HSE06+D3 gives Al2SbP in No. 122 an atomic volume of 23.6 Å³/atom. DFT-r2SCAN predicts that the (111) surface of Nb5Si3 in I4/mcm has a work function of 4.10 eV. DFT-r2SCAN gives a BaInGeF(100) slab in No. 129 a specific surface energy of 0.60 J/m². r2SCAN+rVV10 gives a Ba2Rh2Sn(110) slab in No. 15 a specific surface energy of 0.82 J/m².